Formula	Space group	Case	Functional	Remark	Result
Ir(111), with a quarter layer of O in fcc hollows (2×2)	-	S atom (bonded to H and C, and to Ir of the surface) of intact adsorbed MeSH, coverage 0.98 per nm²	RPBE ΔSCF on r2SCAN+rVV10 geometries	not checked against measurements	core-level S 2p3/2 binding-energy shift (relative to S bonded to H and C in gaseous MeSH, after adding the adsorbate-free surface's work function) -0.33 eV
α-alumina	-	Ta interstitial (Ta<sub>i</sub>)	HSE06 hybrid DFT	the guest may have taken a host atom's site	distance from the Ta atom to its nearest neighbour, O (charge +5) 1.85 Å; distance from the Ta atom to its nearest neighbour, O (charge +4) 1.86 Å
4H-silicon carbide	P6<sub>3</sub>mc, hexagonal	Ti-on-Si substitution (Ti<sub>Si</sub>), 4H polytype, quasi-cubic Si site, charge q = 0, defect density 1 × 10²⁰ cm⁻³	HSE06 (partly with r2SCAN force constants) + T-matrix and Boltzmann transport	the same calculation in r2SCAN missed its lab check; from a small supercell, whose images affect the defect strongly	mean phonon-defect scattering rate from the mass change alone (2 THz) 0.037 ns⁻¹; mean phonon-defect scattering rate from the mass change alone (3 THz) 0.21 ns⁻¹; mean phonon-defect scattering rate from the mass change alone (4 THz) 0.80 ns⁻¹; mean phonon-defect scattering rate from the mass change alone (6 THz) 7.5 ns⁻¹; mean phonon-defect scattering rate from the mass change alone (8 THz) 57 ns⁻¹; mean phonon-defect scattering rate from the mass change alone (12 THz) 33 ns⁻¹
L10 PdCd	-	(110) single crystal, transport along [001], fully diffuse surface scattering (p = 0)	r2SCAN + a Boltzmann size-effect model	not checked against measurements; its bulk resistivity comes from a calculation that missed its lab check	thin-film resistivity at 295 K (5 nm thick) 6.37 μΩ cm; thin-film resistivity at 295 K (10 nm thick) 4.76 μΩ cm; thin-film resistivity at 295 K (20 nm thick) 3.72 μΩ cm
N on O's site in amorphous In-Ga oxide (In:Ga = 1:1)	-	at an O site originally bonded to Ga at 1.85 Å, Ga at 1.88 Å, Ga at 2.04 Å	HISS	a learned potential made the glass; not checked against measurements, and a related check on crystals missed; a single hole may be bound too weakly; one site in one model	effective correlation energy U -0.21 eV
Cl⁻ + GeCl<sub>3</sub>(NH<sub>3</sub>)⁺ ion-pair channel of gas-phase GeCl<sub>4</sub>(NH<sub>3</sub>) under electron impact	-	-	r2SCAN-D4//ωB97X-D3(BJ)	not checked against measurements	thermochemical threshold energy at 0 K 6.31 eV
TaSi<sub>2</sub> (tantalum disilicide)	P6<sub>2</sub>22, hexagonal	Mo-on-Ta substitution (Mo<sub>Ta</sub>)	optB86b-vdW on r2SCAN geometries	not checked against measurements	solution energy (against bulk Mo and bulk Ta) 0.20 eV
an isolated pair of neutral He and Si atoms	-	lowest electronic state found, the interaction energy over the bare nuclei's repulsion	scalar-relativistic r2SCAN	not checked against measurements	screening function (0.6 Å apart) 0.0989; screening function (0.7 Å apart) 0.0685; screening function (0.8 Å apart) 0.0468; screening function (0.9 Å apart) 0.0318; screening function (1 Å apart) 0.0217; screening function (1.1 Å apart) 0.0150
HF<sub>2</sub>⁻ attack on Zn(OH)(H<sub>2</sub>O)<sub>2</sub>–OZn(OH)(H<sub>2</sub>O)<sub>2</sub> with Zn–O bond rupture in water (molecular model of indium, gallium, zinc or tin oxides such as IGZO or ITO)	-	3 addl. explicit H2O, 1 M etchant, alt. path (not lowest found), ligand association at the metal first	r2SCAN-D4/SMD//B3LYP-D4	this method missed its lab check; the metal has fewer neighbors than in many solids, so may react far more easily than its film; the metal may hold too few waters; ωB97M-V's barriers on metals are below measured ones; forms with a further bridge, which can be much lower, were left out	Gibbs energy barrier at 25 °C (largest rise from the reactants or any minimum reached first) 49.2 kJ/mol
Rh<sub>2</sub>Si	Pnma, orthorhombic	Rh self-interstitial (Rh<sub>i</sub>)	r2SCAN meta-GGA	a host atom left its site as it relaxed; may depend on the cell's size; another form has nearly the same energy	relaxation volume (192-site supercell) 22.4 Å³; distance from the defect atom to the nearest Si atom 2.20 Å; Bader charge of the Rh defect atom -0.74 e
HfN	Fm-3m	Co migration by the vacancy mechanism, on N's site, paired with a vacancy of N	HSE06 on r2SCAN geometries	not checked against measurements; a hybrid on so coarse a k-mesh is unreliable in a metal; activation energies built on it missed their lab check	migration barrier (in all three dimensions) 3.01 eV; top of the highest hop in which the guest moves (above the lowest guest-vacancy pair) 3.01 eV
unsupported (010) nanosheet comprising 6 cationic layers of orthorhombic Pca21-HfO<sub>2</sub>	-	polarization along c, NH<sub>3</sub> adsorbed on both sides, 2 per side per 26 Å² surface cell	HSE06 on r2SCAN+rVV10 geometries	not checked against measurements; the lowest empty level may be a vacuum state; sensitive to the arrangement of H; the k-mesh can miss a band edge	electron affinity (mean of both faces) 0.65 eV; theoretical band gap (counting any surface states) 4.83 eV
the aqueous cleavage of the Al-O bond of Al(OH)2(H2O)-OSi(OH)3 (a cluster model of a silicate of Al) by HO2⁻ (keeping its O-O bond)	-	3 further explicit waters, etchant at 1 mol/L, a path on which the metal first binds the new group	ωB97M-V/SMD//B3LYP-D4	this method missed its lab check; includes the metal's uptake of water; the metal may hold too few waters; forms with a further bridge, which can be much lower, were left out	Gibbs energy of the reactant complex relative to the separated reactants (25 °C) -68.9 kJ/mol; Gibbs energy of the first transition state relative to the separated reactants (Al-O forms and 2 H transfers, 25 °C) -7.4 kJ/mol; Gibbs energy of the first intermediate relative to the separated reactants (with the bond whole and a new group other than water on the metal, 25 °C) -61.8 kJ/mol; Gibbs energy of the second transition state relative to the separated reactants (2 H transfers, 25 °C) 1.7 kJ/mol; Gibbs energy of the second intermediate relative to the separated reactants (with the bond whole and a new group other than water on the metal, 25 °C) -18.2 kJ/mol; Gibbs energy of the third transition state relative to the separated reactants (Al-O breaks, 25 °C) -14.6 kJ/mol
NiAl (nickel monoaluminide)	Pm-3m, cubic	vacancy-mediated migration of Pd, Al-site substitutional–vacancy pair, vacancy also on the Al site	optB86b-vdW on r2SCAN geometries	not checked against measurements	solute-vacancy binding energy (positive if they attract) 0.27 eV
anatase TiO2 with 1 Al for Ti and 1 Ta for Ti in 8 formula units	-	lowest arrangement found, stress-free, space group P-42m	DD-PBE0 on r2SCAN+rVV10 geometries	not checked against measurements	theoretical band gap 3.64 eV
NiCp2 adsorbed on bare C54-TiSi2(001)	-	coverage 0.64 per nm², intact	rev-vdW-DF2	not checked against measurements; may include a relaxation of the slab itself; partly dissociated, with a bond stretched by over 18%; the thin slab distorts; the surface is metastable, as it has a lower form; a bond of the surface opens	adsorption energy (negative if bound) -3.69 eV
Ru (ruthenium)	P6<sub>3</sub>/mmc, hexagonal	free-standing 2.99 nm thick (0001) film, slab of 14 atomic layers, ordered N adlayer (7.9 atoms/nm²) on the top surface	r2SCAN meta-GGA	-	height of N above the film's highest atom 1.05 Å; shortest distance from adsorbed N to Ru 1.89 Å
c-C5H5(a) + O(a) → c-[CCHCHCHCH](a) + OH(a) on Rh(211)	-	-	harmonic transition-state theory on rev-vdW-DF2	this method missed its lab check on barriers	log10 of the forward rate constant in s⁻¹ (200 °C, per site at unit coverages) 1.2; log10 of the forward rate constant in s⁻¹ (300 °C, per site at unit coverages) 3.2; log10 of the forward rate constant in s⁻¹ (400 °C, per site at unit coverages) 4.7; log10 of the backward rate constant in s⁻¹ (300 °C, per site at unit coverages) 2.6
amorphous Si3N4 with 4.3 NH2 and 4.3 NH per nm²	-	C atom (bonded to 3 H and N; one of 8 alike) of intact adsorbed Sn(NMe2)4, coverage 0.86 per nm²	HSE06 ΔSCF on r2SCAN+rVV10 geometries	its lab check passed, but had no case like this; one small patch, and a learned potential made the glass; the surface is metastable, as it has a lower form; partly dissociated, with a bond stretched by over 18%; a bond of the surface opens	core-level C 1s binding energy (from the vacuum level of the adsorbate-free surface, calibrated to one measured line) 290.13 eV
gaseous CH3N(CH3)CH2C(CH3)O	-	-	PBE0-D3(BJ)	-	dipole moment 3.06 D; HOMO energy -6.61 eV; theoretical HOMO-LUMO gap 6.08 eV; zero-point energy 414.5 kJ/mol; standard entropy at 298 K 380 J/(mol K)
Sr<sub>3</sub>Ag<sub>2</sub>	R-3, rhombohedral	DFT-r2SCAN optimised crystal structure	r2SCAN+SOC + Boltzmann transport with a constant mean free path	not checked against measurements	transverse orbital magnetoresistance Δρ/ρ (averaged over three axes, with field times mean free path at 100 T nm) 6.2 %; transverse orbital magnetoresistance Δρ/ρ (averaged over three axes, with field times mean free path at 1000 T nm) 110 %; longitudinal orbital magnetoresistance Δρ/ρ (averaged over three axes, with field times mean free path at 100 T nm) 3.5 %; longitudinal orbital magnetoresistance Δρ/ρ (averaged over three axes, with field times mean free path at 1000 T nm) 45 %
a single Mo adatom on bare MgO(100)	-	unreacted with the surface	HSE06+D3(BJ)//r2SCAN+rVV10	the same calculation in r2SCAN+rVV10 missed its lab check	binding energy against the free atom (positive if bound) 0.84 eV
non-crystalline SiOCN with 11 atom % H (represented by Si<sub>40</sub>O<sub>40</sub>N<sub>18</sub>C<sub>10</sub>H<sub>14</sub>)	-	one H2O molecule, in the ring of 8 Si, 1 C, 2 N and 5 O atoms forming one cell's bottleneck, centered 2.09 Å from the closest atom of the undeformed glass, with a closest contact of 1.72 Å between H and O	PBE0-D3(BJ) on r2SCAN+rVV10 geometries	not checked against measurements; the glass is a bond-switching model; for the intact gas, which may also react with the glass	barrier to permeation (highest point of the easiest path through the glass, relative to the free gas) -0.13 eV; barrier to diffusion (highest point of the easiest path through the glass, relative to the lowest site) 0.52 eV
N-terminated ε-TaN(10-11) with one Ta atom 3.7 Å below the surface replaced by P	-	-	RPBE on rescaled rev-vdW-DF2 geometries	the same calculation in rev-vdW-DF2 missed its lab check on pure metals; metastable, as a structure with a displaced host atom lies lower	substitution energy (P taken from gaseous PH3 minus 3/2 H2, Ta returned to solid Ta) 5.44 eV